Calculated properties

VN/GaN/VN stack in short circuit ((0001)-oriented wurtzite film, V-terminated (111) electrodes), 8 cation planes thick, rock-salt VN strained to fit the film, single domain by r2SCAN+rVV10 (remark: not checked against measurements; an interface reacted; carriers spilled into the film in r2SCAN+rVV10, so barriers and fields reflect a pinned band edge, not the interface) -> P⊥(mid-film)/P⊥(bulk) 104 %